* orthorhombic Pb3ZrSn2O9 [Amm2, orthorhombic]: r2SCAN length of lattice vector a 4.116 Å, lattice constant b 17.46 Å, length of lattice vector c 5.897 Å, volumetric mass density 8.575 g cm⁻³, average nearest-neighbor distance 2.108 Å, Sn–neighbour distance averaged over the 6 closest atoms 2.069 Å
* triclinic InGa2As3 [P1, triclinic]: LDA length of lattice vector a 4.068 Å, lattice constant b 7.063 Å, length of lattice vector c 10.77 Å
* tetragonal ZrCuSiAs [P4/nmm, tetragonal], Ta_Zr defect, 1 in 8: PBE length of lattice vector a 3.657 Å, length of lattice vector c 9.696 Å, average of the 8 shortest interatomic distances from the doping site 2.733 Å, change in average atomic volume -0.805 %
* rhombohedral SnSi7 [R3, rhombohedral]: PBEsol length of lattice vector a 9.645 Å, length of lattice vector c 5.741 Å, volumetric mass density 3.396 g cm⁻³, average nearest-neighbor distance 2.379 Å, Sn–neighbour distance averaged over the 4 closest atoms 2.614 Å
* orthorhombic W2Mo [Cmmm, orthorhombic]: PBE length of lattice vector a 4.493 Å, lattice constant b 9.530 Å, length of lattice vector c 4.484 Å, volumetric mass density 16.04 g cm⁻³, average nearest-neighbor distance 2.748 Å, shortest interatomic distance 2.747 Å
* cubic Cs2AgGaF6 [Fm-3m, cubic]: PBE length of lattice vector a 8.971 Å, volumetric mass density 5.127 g cm⁻³, average nearest-neighbor distance 2.255 Å, Cs–neighbour distance averaged over the 12 closest atoms 3.185 Å
* trigonal Mo2SSe2Te [P3m1, trigonal], under +1.6% of biaxial strain in the (0001) plane: PBE+D3(BJ) length of lattice vector a 3.349 Å, length of lattice vector c 12.72 Å
* rhombohedral Ti2Si3C5 [R3m, rhombohedral], P_Si defect (site 2 of 3), 16.7% P: PBE length of lattice vector a 3.156 Å, length of lattice vector c 39.87 Å, average of the 4 shortest interatomic distances from the doping site 1.886 Å, change in average atomic volume -0.644 %
* rhombohedral Sc2InAl2N5 [R-3m, rhombohedral]: PBEsol length of lattice vector a 3.077 Å, length of lattice vector c 37.74 Å
* orthorhombic Sn3GeO8 [Immm, orthorhombic], Ga_Sn defect (site 1 of 2), 1 in 6: PBEsol length of lattice vector a 6.214 Å, lattice constant b 6.593 Å, length of lattice vector c 6.634 Å, average of the 6 shortest interatomic distances from the doping site 2.007 Å, change in average atomic volume -1.629 %
* orthorhombic MgHgZnTe3 [Imm2, orthorhombic], Cl_Te defect (next to 2 Hg and 2 Zn), 6.67% Cl: PBEsol length of lattice vector a 4.477 Å, lattice constant b 4.465 Å, length of lattice vector c 19.35 Å, average of the 4 shortest interatomic distances from the doping site 2.959 Å, change in average atomic volume 1.073 %
* monoclinic In2AlGaO6 [Cm, monoclinic]: PBEsol length of lattice vector a 12.93 Å, lattice constant b 3.202 Å, length of lattice vector c 5.971 Å